First-principles data

DLPNO-CCSD(T)/CBS//B3LYP-D4 plus ωB97M-V/SMD solvation with no outer waters predicts that CH2N5⁻ binding to [Rh(H2O)6]³⁺ in water (giving [Rh(CH3N5)(OH)(H2O)4]²⁺ + H2O) (ligand, in any protonation state: 5-aminotetrazolate) (remark: the same calculation in ωB97M-V/SMD missed its lab check; the method's mean absolute error on like measurements is 9.5 log units) has a common logarithm of the equilibrium binding constant at 25 °C of 22.3.
PBE0-D3(BJ)//ωB97X-D3(BJ) gives the gas-phase dissociative ionization e⁻ + Y(iPr)Cl2 → YCl2 + iPr⁺ + 2 e⁻ (remark: not checked against measurements) a thermochemical threshold at 0 K of 9.87 eV.
HSE06 + transition-state theory with a kT/h prefactor predicts that a Si dangling bond (backed by two Si and one Ge, a centre of the Pb family) near the interface of SiO2 on Si0.5Ge0.5(001) strained to Si (0.9 Å into the Si0.5Ge0.5 from interface 1, total charge 0, reaction: Si-Cl + H2O → Si-OH + HCl) (remark: one path at one site in one model; not checked against measurements) has a log₁₀ of the forward reaction rate (s⁻¹) including zero-point energy at 125 °C of 5.1, a log₁₀ of the forward reaction rate (s⁻¹) including zero-point energy at 400 °C of 8.5, a decadic logarithm of the ZPVE-corrected rate constant of the reverse reaction in s⁻¹ at 125 °C of 9.5 and a decadic logarithm of the ZPVE-corrected rate constant of the reverse reaction in s⁻¹ at 400 °C of 11.1.
r2SCAN ΔSCF gives an O atom (neighbours Ga at 1.87 Å (which has 4 O), Ga at 1.87 Å (4 O), Ga at 2.10 Å (4 O); 2.22 Å from the defect) at an O vacancy holding one H (charge -1; as H on metal; the missing O was bonded to 3 Ga; nearest metals Ga at 2.0 Å, Ga at 2.0 Å, Ga at 2.6 Å, Ga at 2.7 Å and Ga at 3.0 Å) in Ga2O3 (amorphous) (remark: not checked against measurements; a learned potential made the glass; metals trap two of the electrons; without the cell's charged background, about 0.2 eV higher per unit of positive charge) a ΔEB(O 1s) with respect to the pristine-film O average of -0.71 eV.
LAK with a full core hole on r2SCAN geometries predicts that an O atom (neighbours Ga at 1.80 Å (which has 3 O), Zn at 2.06 Å (4 O), Zn at 2.11 Å (4 O), Zn at 2.16 Å (4 O); 2.41 Å from the defect) at an O vacancy (charge +2; the missing O was bonded to 2 Ga and 1 Zn; nearest metals Ga at 1.9 Å, Zn at 2.2 Å, Zn at 3.3 Å, Zn at 3.5 Å and Zn at 3.5 Å) in a-Ga-Zn-O (cation ratio Ga:Zn = 1:5) (remark: such values missed their lab check; a learned potential made the glass; includes a lasting rearrangement of the glass) has an O K-edge XAS onset shift vs. the same atom in the defect-free structure of -1.30 eV and a ΔE_centroid (O K-edge XAS, relative to the same atom without the defect) of -0.05 eV.
r2SCAN + transition-state theory predicts that amorphous InGaZnO4 containing an Cl_i defect (mean over sites) (remark: a learned potential made the glass; not checked against measurements; a lower hop is often missed; one hop doesn't show how mobile it is) has a log10 of the Cl hopping rate in s⁻¹ over the lowest barrier, charge state -1, at 100 °C of -3.5, a log10 of the Cl hopping rate in s⁻¹ over the lowest barrier, charge state -1, at 250 °C of 1.2 and a log10 of the Cl hopping rate in s⁻¹ over the lowest barrier, charge state -1, at 400 °C of 3.7.
HSE06 ΔSCF on r2SCAN geometries gives a Zn atom (neighbours O at 1.91, 1.93, 2.03 and 2.04 Å; nearest metal Zn at 2.92 Å) in a-Ga-Zn-O (cation ratio Ga:Zn = 1:2) (defect-free, quenched sample 3) (remark: not checked against measurements; a learned potential made the glass) a ΔEB(Zn 2p) with respect to the pristine-film Zn average of 0.04 eV.
LC-ωPBE-D3(BJ)/SMD//B3LYP-D4 with no outer waters and a literature proton hydration energy gives the aqueous equilibrium [Mn(C6H4O2)(H2O)4] ⇌ [Mn(C6H4O2)(OH)(H2O)2]⁻ + H2O + H⁺ (ligand, in any protonation state: catecholate) (remark: the same calculation in ωB97M-V/SMD missed its lab check; the method's mean absolute error on like measurements is 4.1 log units) an acid dissociation constant (pKa) at 25 °C of 13.4.